DFT results

[DFT-r2SCAN] Heusler ScCu2Ga (Fm-3m), (111) surface, ending in Cu over Ga: work function φ = 4.1 eV
[DFT-r2SCAN] LaAsO3 (P2_1/m), (11-1) face, outermost layer O, subsurface AsO, from the bulk band edges: EA = 2.4 eV
[DFT-HSE06] trilithium tantalate (Li3TaO4) (Pmn2_1), (110) face, outermost layer Li, subsurface O and Li, from the bulk band edges: EA = 0.5 eV
[r2SCAN with HSE06 band edges] Ag2ZnSnS4 (I-4), Sn on Zn's site (remark: further charges may be stable): transition level ε(2+/+) measured from the VBM = 0.90 eV, transition level ε(2+/+) measured down from the CBM = 0.73 eV, transition level ε(+/0) measured from the VBM = 1.02 eV, transition level ε(+/0) measured down from the CBM = 0.61 eV
[DFT-r2SCAN] β-antimony(III,V) oxide, (100) face, outermost layer half a plane of Sb, subsurface O, from the bulk band edges: IP = 6.1 eV
[r2SCAN with HSE06 band edges] chalcopyrite cadmium germanium diphosphide (I-42d), O incorporated on the P sublattice: number of unpaired spins in charge state +1 = 0.00, number of unpaired spins in charge state 0 = 1, number of unpaired spins in charge state -1 = 0.00
[DFT-HSE06] strontium dibromide (SrBr2) (Pnma), (101) face, outermost layer half a plane of Br, subsurface Sr, from the bulk band edges: EA = 2.5 eV
[DFT-r2SCAN] ordered Hf0.5Zr0.5O2 (Pc), Y incorporated on the Hf sublattice neighboring F incorporated on the O sublattice, ordered alloy: transition level ε(+/0) measured from the VBM = -0.17 eV, transition level ε(0/2-) measured from the VBM = 4.53 eV
[r2SCAN with HSE06 band edges] orthorhombic Y2TiO5 (Pnma), Ti antisite on the Y site, 4c lattice site at (0.14, 0.25, 0.56) in reduced coordinates: number of unpaired spins in charge state +2 = 1, number of unpaired spins in charge state +1 = 0.00, number of unpaired spins in charge state 0 = 1, number of unpaired spins in charge state -1 = 0.00
[r2SCAN+rVV10] stannite-type Cu2HgSiTe4, (110) face, outermost layer half a plane of Cu, subsurface Te, from the bulk band edges: IP = 5.0 eV
[DFT-HSE06] Bi2AsS2 (C2/m), N incorporated on the S sublattice, Wyck. 4i, x/a = 0.47, y/b = 0, z/c = 0.76: transition level ε(0/-) measured from the VBM = 0.00 eV, transition level ε(0/-) measured down from the CBM = 0.68 eV
[r2SCAN with HSE06 band edges] Li2PdO2 (Immm), Li on Pd's site, in the growth that favours it most (remark: further charges may be stable): formation energy at the VBM for charge state 0 = 0.64 eV, formation energy at the VBM for charge state -1 = 1.49 eV
[DFT-HSE06] α-quartz silicon dioxide, S incorporated on the O sublattice neighboring Hf incorporated on the Si sublattice (remark: the host may rearrange around Hf_Si–S_O(+2)): transition level ε(2+/+) measured from the VBM = 1.07 eV, transition level ε(2+/+) measured down from the CBM = 6.71 eV
[DFT-r2SCAN] ordered Mg0.125Zn0.875O (P3m1), (11-20) face, outermost layer MgZn3O4, subsurface Zn4O4, from the bulk band edges: EA = 4.4 eV
[DFT-HSE06] zinc-blende GaAs (F-43m), B on Ga's site next to Cu on Ga's site: pair binding energy for (B_Ga-Cu_Ga)⁰ formed from B_Ga⁰ + Cu_Ga⁰ (isolated defects minus complex) = 0.08 eV, pair binding energy for (B_Ga-Cu_Ga)⁻ formed from B_Ga⁰ + Cu_Ga⁻ (isolated defects minus complex) = 0.12 eV, pair binding energy for (B_Ga-Cu_Ga)²⁻ formed from B_Ga⁰ + Cu_Ga²⁻ (isolated defects minus complex) = 0.04 eV
[r2SCAN+rVV10 with HSE06 band edges] MgCdZn2Te4 (I-42m), Al incorporated on the Mg sublattice: transition level ε(+/0) measured from the VBM = 2.22 eV, transition level ε(+/0) measured down from the CBM = 0.02 eV
[DFT-HSE06] MnSe5 (P2/m): theoretical monolayer band gap = 0.80 eV
[r2SCAN with HSE06 band edges] SnS2 (Fd-3m), Nb on Sn's site (remark: further charges may be stable): transition level ε(+/0) measured from the VBM = 1.35 eV, transition level ε(+/0) measured down from the CBM = 0.72 eV, transition level ε(0/-) measured from the VBM = 1.68 eV, transition level ε(0/-) measured down from the CBM = 0.40 eV
[DFT-r2SCAN] Mn3GeC (I4/mcm), neutral vacancy on the Mn sublattice, under Mn-rich growth conditions, 4a site at x = 0, y = 0, z = 0.25: formation energy without structural relaxation = 1.77 eV, net moment change = 3.8 μ_B
[RPA+ on r2SCAN's orbitals] WS2, Cu migration by the interstitial mechanism, bulk 2H, charge +1 (remark: this method missed its lab check): migration barrier in the (0 0 1) plane = 0.36 eV
[r2SCAN+U] GdAl0.875V0.125O3 (Pnma), disordered solid solution: ΔHf = -3.6 eV per atom
[r2SCAN with HSE06 band edges] silver(I) metaphosphate (AgPO3) (P2_1/c), Sr incorporated on the Ag sublattice, in the growth environment that most promotes this defect: formation energy for EF in the middle of the band gap = 1.78 eV
[DFT-r2SCAN] La3BiO3 (C2/m), (10-2) face, outermost layer 2 O, subsurface O: work function φ = 2.9 eV
[r2SCAN with HSE06 band edges] TlPt2Se3 (P-3m1), vacancy on the Pt sublattice, 3e site at (0.5, 0, 0), most favorable growth conditions for the defect (remark: further charges may be stable): formation energy at the VBM for charge state +2 = 1.25 eV, formation energy at the VBM for charge state 0 = 1.30 eV, formation energy at the VBM for charge state -1 = 1.51 eV, formation energy at the VBM for charge state -2 = 1.59 eV